Calculated properties

According to DFT (PBEsol), BaSrCdF₆ (space group Imm2, orthorhombic) has an average electron effective mass of 0.59 m0.

According to HISS, Zr2Sn (space group P63/mmc) has a volume per atom of 21.8 A^3/atom.

At the optB88-vdW level, PtNiS₄ (space group C2/m, monoclinic) shows a volume per atom of 17.4 A^3/atom.

At the HISS level, NbWRuC₃ (space group Amm2, orthorhombic) shows a volume per atom of 10.2 A^3/atom.

At the DFT (PBEsol) level, CuHg2GaS4 (space group I-4) shows an elastic stiffness coefficient c44 of 34.19 GPa, a maximum zone-centre phonon frequency ω_max of the modelled cell of 337.5 cm^-1, a Hill-averaged Poisson ratio of 0.349, a longitudinal sound speed in the polycrystalline material of 4.038 km/s, a polycrystalline transverse sound velocity of 1.946 km/s and a Debye temperature from elastic constants of 234.2 K.

At the DFT (PBEsol) level, Cd₂AlPN₄ (space group Pmn2₁, orthorhombic) (remark: doubtful) shows a static εr of 11.1.

At the rev-vdW-DF2 level, B₆Sb₅P (space group P31m, trigonal) shows a calculated band gap Eg of 0.79 eV.

At the PET-MAD-S 1.6 (machine-learned potential) level, CaPdAuZn (space group R3m, rhombohedral) shows a GH of 27.48 GPa, a Young's modulus E in the Hill approximation of 71.50 GPa, an elastic stiffness coefficient c11 of 127.0 GPa, an elastic stiffness coefficient c12 of 59.51 GPa, an elastic stiffness coefficient c13 of 32.18 GPa and an elastic stiffness coefficient c33 of 71.32 GPa.

At the DFT (PBEsol) level, BaCa₃Pd (space group I4mm, tetragonal) shows a bulk modulus B0 of 19 GPa.

At the PET-OMat-S (machine-learned potential) level, Li₄CuSi (space group P4/mmm, tetragonal) shows a formation energy from the elements of 0.14 eV per atom.

At the SevenNet-0 (machine-learned potential) level, Ga2FeAsS3 (space group Cm) (remark: not the ground state) shows a formation energy from the elements of -0.37 eV per atom.

At the HSE06 hybrid DFT level, ScCd₃AlO₆ (space group R3m, rhombohedral) (pressurized to 8 GPa) (remark: without LO-TO splitting) shows a highest phonon wavenumber at q = 0 (without LO–TO splitting) of 765 cm^-1.

According to MACE-MPA-0 (machine-learned potential), Sc₂PbSb (space group R-3m, rhombohedral) has a lowest ω_opt(Γ) (< 0 if imaginary) of 82.92 cm^-1.

According to SOGGA11-X, Li₂PbGeS₄ (space group I-42m, tetragonal) has a calculated min. direct gap of 4.781 eV.

At the r2SCAN+rVV10 level, Ti₂AuAg₃ (space group P4mm, tetragonal) shows a density of states within about 0.2 eV of the Fermi energy of 0.449 states/eV per atom, a spin polarisation in the vicinity of the Fermi level of 35.36 % and a largest local spin magnetic moment μ_spin of 0.577 μB.

At the r2SCAN meta-GGA level, Pt₂Te (space group P6₃/mmc, hexagonal) (uniaxial strain ∥ [1-100]: +4.5%) shows a lowest ω_opt(Γ) (< 0 if imaginary) of 45.39 cm^-1.